Simulation summary

Crystal & Symmetry & Functional & Remark & Result \\
\hline
CsCuGeF₆ & No. 149 & PBEsol & doubtful & mean electronic relative permittivity 2.266; long-wavelength refractive index (mean over directions) 1.506 \\
PtSeBr & No. 12 & HLE16 & - & mean electronic relative permittivity 7.329; long-wavelength refractive index (mean over directions) 2.707 \\
ScNbO4 & Cmmm & HLE16 & - & mean electronic relative permittivity 5.685; long-wavelength refractive index (mean over directions) 2.384 \\
RbVN2 & Fd-3m & PBEsol & doubtful & mean electronic relative permittivity 21.14; long-wavelength refractive index (mean over directions) 4.598 \\
Ba₂ScBiO₆ & No. 225 & AK13 & - & mean electronic relative permittivity 4.567; long-wavelength refractive index (mean over directions) 2.137; birefringence (extraordinary less ordinary index) 0.000 \\
ordered LiNbSe₁.₅S₀.₅ & No. 156 & PBEsol & doubtful & mean electronic relative permittivity 12.95; long-wavelength refractive index (mean over directions) 3.599 \\
ordered Hf₀.₂₅Ti₁.₇₅N₂O & No. 44 & PBEsol & doubtful & mean electronic relative permittivity 8.786; long-wavelength refractive index (mean over directions) 2.964 \\
K₂I₃BrF₂ & No. 107 & PBEsol & doubtful & mean electronic relative permittivity 3.783; long-wavelength refractive index (mean over directions) 1.945 \\